CuFeS2 [I-42d]
functional: DFT (r2SCAN)
lattice constant a: 5.262 angstrom
lattice parameter c: 10.398 angstrom
measured: a = 5.28, c = 10.409 Å (tetragonal)

chalcopyrite LiInTe2
functional: MS2
atomic volume: 33 Å³/atom